First-principles data

SiO2 on Si0.75Ge0.25(001) strained to the silicon lattice, Si dangling bond (backed by two Si and one Ge, a centre of the Pb family) with added NH2 near the interface, 0.9 Å deep in Si0.75Ge0.25, measured from interface 1 by HSE06 (remark: one site in one model; shallow levels aren't counted; a lower structure may be missing) → stable charge across the gap of Si0.75Ge0.25 0.00 e